HSE06 on r2SCAN+rVV10 geometries run on antipolar orthorhombic (Pbca) HfO2 with La on 6.25% of the cation sites and compensating vacancies on 1.56% of the O sites, clamped to the polar phase's (001) plane at +1% biaxial strain, in its own lowest orientation, one quasi-random Hf30La2O63 cell (remark: not checked against measurements) finished: highest filled level relative to the polar Pca21 film's (aligned at the anions) = -0.03 eV, lowest empty level relative to the polar Pca21 film's (aligned at the anions) = 0.17 eV
HSE06 on r2SCAN+rVV10 geometries run on ZrO2 + 6.25 at.% Ga (cation basis), orthorhombic Pbca, antipolar, with 1.56% of O sites empty to balance the dopant charge, epitaxially strained to the (001) plane of the polar phase at +3% biaxial strain, in its own lowest-energy orientation, single Zr30Ga2O63 SQS (remark: not checked against measurements; the polar phase is strongly distorted) finished: highest filled level relative to the polar Pca21 film's (aligned at the anions) = 0.03 eV, lowest empty level relative to the polar Pca21 film's (aligned at the anions) = 0.15 eV
HSE06 on r2SCAN+rVV10 geometries run on Hf0.5Zr0.5O2:Mg (Pca2₁, 6.25% cation-site substitution, 3.12% of O sites vacant for charge balance), epitaxially strained to the (001) plane of the polar phase at +2% biaxial strain, in its own lowest-energy orientation, single Hf15Zr15Mg2O62 SQS (remark: not checked against measurements) finished: highest filled level relative to the polar Pca21 film's (aligned at the anions) = -0.02 eV, lowest empty level relative to the polar Pca21 film's (aligned at the anions) = 0.00 eV
HSE06 on r2SCAN+rVV10 geometries run on ZrO2:(Al,Ta) in the polar Pca2₁ phase, on 6.25% and 6.25% of cation sites respectively, epitaxially strained to the (001) plane of the polar phase at -2% biaxial strain, in its own lowest-energy orientation, single Zr28Al2Ta2O64 SQS (remark: not checked against measurements) finished: highest filled level relative to the polar Pca21 film's (aligned at the anions) = -0.05 eV, lowest empty level relative to the polar Pca21 film's (aligned at the anions) = -0.02 eV
HSE06 on r2SCAN+rVV10 geometries run on ZrO2:Nd (Pca2₁, 6.25% cation-site substitution, 1.56% of O sites vacant for charge balance), epitaxially strained to the (111) plane of the polar phase at -2% biaxial strain, in its own lowest-energy orientation, single Zr30Nd2O63 SQS (remark: not checked against measurements; 4f levels left out) finished: highest filled level relative to the polar Pca21 film's (aligned at the anions) = 0.00 eV, lowest empty level relative to the polar Pca21 film's (aligned at the anions) = 0.00 eV
HSE06 on r2SCAN+rVV10 geometries run on tetragonal (P42/nmc) HfO2 with Gd on 6.25% of the cation sites and compensating vacancies on 1.56% of the O sites, clamped to the polar phase's (001) plane at 0% biaxial strain, in its own lowest orientation, one quasi-random Hf30Gd2O63 cell (remark: not checked against measurements; the tetragonal cell is distorted, and is tetragonal only on average; 4f levels left out) finished: highest filled level relative to the polar Pca21 film's (aligned at the anions) = -0.03 eV, lowest empty level relative to the polar Pca21 film's (aligned at the anions) = 0.96 eV
HSE06 on r2SCAN+rVV10 geometries run on monoclinic ZrO2 (P21/c), εxx = εyy = +3% referred to the polar phase's (101) plane, this phase's own lowest-energy orientation (remark: not checked against measurements) finished: highest filled level relative to the polar Pca21 film's (aligned at the anions) = -0.27 eV, lowest empty level relative to the polar Pca21 film's (aligned at the anions) = -0.04 eV
HSE06 on r2SCAN+rVV10 geometries run on P42/nmc-phase ZrO2 whose cation sites are 6.25% Ba and whose O sites are 3.12% vacant, the vacancies compensating the dopant, epitaxially strained to the (001) plane of the polar phase at -2% biaxial strain, in its own lowest-energy orientation, single Zr30Ba2O62 SQS (remark: not checked against measurements; the tetragonal cell is distorted, and is tetragonal only on average) finished: highest filled level relative to the polar Pca21 film's (aligned at the anions) = 0.02 eV, lowest empty level relative to the polar Pca21 film's (aligned at the anions) = 0.11 eV
HSE06 on r2SCAN+rVV10 geometries run on (La, Ta) co-doped monoclinic HfO2 (P21/c) with 6.25% La and 6.25% Ta on the cation sites, epitaxially strained to the (001) plane of the polar phase at 0% biaxial strain, in its own lowest-energy orientation, single Hf28La2Ta2O64 SQS (remark: not checked against measurements) finished: highest filled level relative to the polar Pca21 film's (aligned at the anions) = -0.01 eV, lowest empty level relative to the polar Pca21 film's (aligned at the anions) = -0.07 eV
HSE06 on r2SCAN+rVV10 geometries run on HfO2 + 6.25 at.% Sr (cation basis), orthorhombic Pbca, antipolar, with 3.12% of O sites empty to balance the dopant charge, epitaxially strained to the (111) plane of the polar phase at 0% biaxial strain, in its own lowest-energy orientation, single Hf30Sr2O62 SQS (remark: not checked against measurements) finished: highest filled level relative to the polar Pca21 film's (aligned at the anions) = -0.08 eV, lowest empty level relative to the polar Pca21 film's (aligned at the anions) = 0.52 eV
HSE06 on r2SCAN+rVV10 geometries run on polar Pca2₁ orthorhombic Hf0.5Zr0.5O2, epitaxially strained to the (101) plane of the polar phase at -1% biaxial strain, in its own lowest-energy orientation, single Hf16Zr16O64 SQS (remark: not checked against measurements) finished: highest filled level relative to the polar Pca21 film's (aligned at the anions) = 0.00 eV, lowest empty level relative to the polar Pca21 film's (aligned at the anions) = 0.00 eV
HSE06 on r2SCAN+rVV10 geometries run on ZrO2:(La,Nb) in the polar Pca2₁ phase, on 6.25% and 6.25% of cation sites respectively, epitaxially strained to the (001) plane of the polar phase at -2% biaxial strain, in its own lowest-energy orientation, single Zr28La2Nb2O64 SQS (remark: not checked against measurements) finished: highest filled level relative to the polar Pca21 film's (aligned at the anions) = -0.05 eV, lowest empty level relative to the polar Pca21 film's (aligned at the anions) = -0.06 eV
HSE06 on r2SCAN+rVV10 geometries run on polar orthorhombic (Pca21) HfO2 with Sc on 6.25% of the cation sites and compensating vacancies on 1.56% of the O sites, clamped to the polar phase's (001) plane at +2% biaxial strain, in its own lowest orientation, one quasi-random Hf30Sc2O63 cell (remark: not checked against measurements) finished: highest filled level relative to the polar Pca21 film's (aligned at the anions) = -0.01 eV, lowest empty level relative to the polar Pca21 film's (aligned at the anions) = 0.03 eV
HSE06 on r2SCAN+rVV10 geometries run on polar orthorhombic (Pca21) ZrO2 with Ti on 12.5% of the cation sites, epitaxially strained to the (111) plane of the polar phase at -2% biaxial strain, in its own lowest-energy orientation, single Zr28Ti4O64 SQS (remark: not checked against measurements) finished: highest filled level relative to the polar Pca21 film's (aligned at the anions) = 0.00 eV, lowest empty level relative to the polar Pca21 film's (aligned at the anions) = 0.00 eV
HSE06 on r2SCAN+rVV10 geometries run on tetragonal (P42/nmc) Hf0.5Zr0.5O2 with Y on 12.5% of the cation sites and compensating vacancies on 3.12% of the O sites, clamped to the polar phase's (001) plane at 0% biaxial strain, in its own lowest orientation, one quasi-random Hf14Zr14Y4O62 cell (remark: not checked against measurements; the tetragonal cell is distorted, and is tetragonal only on average) finished: highest filled level relative to the polar Pca21 film's (aligned at the anions) = -0.07 eV, lowest empty level relative to the polar Pca21 film's (aligned at the anions) = 0.15 eV
HSE06 on r2SCAN+rVV10 geometries run on P42/nmc-phase HfO2 whose cation sites are 12.5% Al and whose O sites are 3.12% vacant, the vacancies compensating the dopant, epitaxially strained to the (111) plane of the polar phase at -2% biaxial strain, in its own lowest-energy orientation, single Hf28Al4O62 SQS (remark: not checked against measurements; a more distorted form of the stress-free polar phase is lower; the tetragonal cell is distorted, and is tetragonal only on average) finished: highest filled level relative to the polar Pca21 film's (aligned at the anions) = -0.07 eV, lowest empty level relative to the polar Pca21 film's (aligned at the anions) = 0.43 eV
HSE06 on r2SCAN+rVV10 geometries run on polar orthorhombic (Pca21) HfO2 with Ti on 6.25% of the cation sites, epitaxially strained to the (001) plane of the polar phase at +1% biaxial strain, in its own lowest-energy orientation, single Hf30Ti2O64 SQS (remark: not checked against measurements) finished: highest filled level relative to the polar Pca21 film's (aligned at the anions) = -0.01 eV, lowest empty level relative to the polar Pca21 film's (aligned at the anions) = 0.01 eV
HSE06 on r2SCAN+rVV10 geometries run on Hf0.5Zr0.5O2 + 6.25 at.% Ca (cation basis), orthorhombic Pbca, antipolar, with 3.12% of O sites empty to balance the dopant charge, epitaxially strained to the (111) plane of the polar phase at -2% biaxial strain, in its own lowest-energy orientation, single Hf15Zr15Ca2O62 SQS (remark: not checked against measurements) finished: highest filled level relative to the polar Pca21 film's (aligned at the anions) = -0.10 eV, lowest empty level relative to the polar Pca21 film's (aligned at the anions) = 0.27 eV